OH-terminated amorphous Al2O3 (7.2 OH nm⁻²), reaction O-H* + AlMe2(OiPr) → O-AlMe(OiPr)* + CH4 (AlMe2(OiPr) = isopropoxodimethylaluminium) at a full inhibitor layer of acetylacetone (enol) (bound by Hacac + OH* → C5H7O2* + H2O; 3.6 per nm²), less one molecule per cell,, surface cell area 1.11 nm²; rev-vdW-DF2//r²SCAN+rVV10 (remark: not checked against measurements; one patch of a glass that a learned potential made; the slab has a lower form); ETS relative to the separated reactants: -0.16 eV; surface reaction barrier starting from the adsorbed state: 0.93 eV; ETS(inhibited) − ETS(uninhibited), each at its best site: 1.44 eV; reaction energy to the adsorbed products, relative to the separated reactants: -1.25 eV; reaction energy from the separated reactants to the separated products: -1.32 eV
bare W(110) slab, reaction Mo(cht)(CO)3 → C10H7MoO3* + H* (by C-H scission; Mo(cht)(CO)3 = tricarbonyl(cycloheptatriene)molybdenum) at a full inhibitor layer of bis(dimethylamino)dimethylsilane (bound by SiMe2(NMe2)2 → SiC4H12N* + C2H6N*; 1.3 per nm²), less one molecule per cell,, surface cell area 1.48 nm²; optB88-vdW//r²SCAN+rVV10 (remark: not checked against measurements); ETS relative to the separated reactants: -3.60 eV; surface reaction barrier starting from the adsorbed state: 0.72 eV; ETS(inhibited) − ETS(uninhibited), each at its best site: 1.11 eV; reaction energy to the adsorbed products, relative to the separated reactants: -4.48 eV
amorphous SiO2 with 4.1 OH per nm², reaction [C4H12NSi]* + Mo(cht)(CO)3 → [C4H12NSi]Mo(cht)(CO)2* + CO (Mo(cht)(CO)3 = tricarbonyl(cycloheptatriene)molybdenum) at a full inhibitor layer of bis(dimethylamino)dimethylsilane (bound by SiMe2(NMe2)2 + H* → SiC4H12N* + C2H7N; 2.1 per nm²), 1.45 nm² cell; ωB97M-V//r²SCAN+rVV10 (remark: not checked against measurements; from a constrained structure, not a true saddle; one patch of a glass that a learned potential made; the reference layer relaxed to a lower form; the slab has a lower form); ETS relative to the separated reactants: 0.38 eV; surface reaction barrier starting from the adsorbed state: 1.30 eV
bare Ru(0001) slab, reaction HfCpCl3 → Hf(C5H5)Cl2* + Cl* (HfCpCl3 = trichloro(cyclopentadienyl)hafnium) at a full inhibitor layer of butanethiol (bound by BuSH → C4H9S* + ½ H2; 5.7 per nm²), less one molecule per cell,, surface cell area 1.57 nm²; optB88-vdW//r²SCAN+rVV10 (remark: not checked against measurements; the inhibitors move aside, over an unknown barrier; the top may be a constrained point on the way into the layer); ETS relative to the separated reactants: 0.31 eV; ETS(inhibited) − ETS(uninhibited), each at its best site: 2.59 eV
a-Si3N4 with 4.3 NH2/nm² and 4.3 NH/nm², reaction Mo(MeCp)(CO)2(NO) → Mo(MeCp)(CO)(NO)* + CO (Mo(MeCp)(CO)2(NO) = dicarbonyl(methylcyclopentadienyl)(nitrosyl)molybdenum) at a full inhibitor layer of acetylacetone (enol) (bound by Hacac + NH2* → C5H7O2* + NH3; 3.4 per nm²), less one molecule per cell,, surface cell area 1.16 nm²; HSE06-D3(BJ)//r²SCAN+rVV10 (remark: not checked against measurements; an unconfirmed saddle; its edge-sharing tetrahedra may be unusually reactive; one patch of a glass that a learned potential made; the slab has a lower form); ETS relative to the separated reactants: 1.78 eV; surface reaction barrier starting from the adsorbed state: 2.62 eV; ETS(inhibited) − ETS(uninhibited), each at its best site: 1.50 eV
bare Cu(111) slab, reaction AlMe2(OiPr) → AlMe(OiPr)* + Me* (AlMe2(OiPr) = isopropoxodimethylaluminium) at a full inhibitor layer of butanethiol (bound by BuSH → C4H9S* + ½ H2; 6.1 per nm²), less one molecule per cell,, surface cell area 1.48 nm²; r²SCAN+rVV10 (remark: not checked against measurements); ETS relative to the separated reactants: 0.39 eV; surface reaction barrier starting from the adsorbed state: 1.29 eV; ETS(inhibited) − ETS(uninhibited), each at its best site: 1.63 eV; reaction energy to the adsorbed products, relative to the separated reactants: -0.35 eV
bare Mo(110), reaction MoOCl4 → MoCl4* + O* at a full inhibitor layer of acetylacetone (enol) (bound by Hacac → C5H7O2* + ½ H2; 3.3 per nm²), 1.54 nm² cell; r²SCAN+rVV10 (remark: not checked against measurements; from a constrained structure, not a true saddle; the inhibitors move aside, over an unknown barrier); ETS relative to the separated reactants: -1.45 eV; ETS(inhibited) − ETS(uninhibited), each at its best site: 4.83 eV
OH-terminated amorphous HfO2 (6.7 OH nm⁻²), reaction O-H* + HfCl4 → O-HfCl3* + HCl at a full inhibitor layer of ethanol (bound by EtOH + OH* → C2H5O* + H2O; 5.9 per nm²), surface cell area 1.19 nm²; rev-vdW-DF2//r²SCAN+rVV10 (remark: not checked against measurements; one patch of a glass that a learned potential made); ETS relative to the separated reactants: 1.16 eV; surface reaction barrier starting from the adsorbed state: 1.64 eV; ETS(inhibited) − ETS(uninhibited), each at its best site: 2.47 eV; reaction energy to the adsorbed products, relative to the separated reactants: -0.19 eV; reaction energy from the separated reactants to the separated products: 0.39 eV
clean TiN(100) surface, reaction MoOF4 → MoOF3* + F* at a full inhibitor layer of acetylacetone (enol) (bound by Hacac → C5H7O2* + ½ H2; 3.4 per nm²), less one molecule per cell,, surface cell area 1.78 nm²; optB88-vdW//r²SCAN+rVV10 (remark: not checked against measurements; its electronic state is in doubt); ETS relative to the separated reactants: -3.07 eV; ETS(inhibited) − ETS(uninhibited), each at its best site: 0.47 eV; reaction energy to the adsorbed products, relative to the separated reactants: -4.94 eV